First-principles data

(112̄0) trigonal ordered Mg₀.₅Zn₀.₅Te surface (#156), 6.6 Å film
functional: HSE06@PBE
calculated minimum direct band gap: 3.155 eV

tetragonal ordered Hf₀.₂₅Zr₀.₇₅O₂ (#121), neutral interstitial oxygen (Oᵢ), 24-atom cell, from the pure elements
functional: GGA-PBEsol
formation energy: 1.9 eV